r²SCAN+rVV10 predicts that Ag3TiF7 (silver titanium fluoride) (#160) (ε = +2% along [11-20], all other strain components zero) has an elastic strain energy of 1.517 meV atom⁻¹ and a uniaxial normal stress (compression negative) of 1.818 GPa. SevenNet-l3i5 (machine-learned potential) gives ordered In0.25Ga0.75P0.5Sb0.5 (#6) (-3% strain applied along the [100] axis) an elastic strain energy of 5.614 meV atom⁻¹ and a uniaxial normal stress (compression negative) of -2.277 GPa.